Calculated properties

Y$_4$NiRh$_2$Pd (10-10) (R-3m, no. 166), no spin
functional: GGA-PBEsol
WF: 3.16 eV

Sc$_2$BiSe (P6$_3$/mmc, no. 194)
functional: r²SCAN
heat of formation: -1.31 eV per atom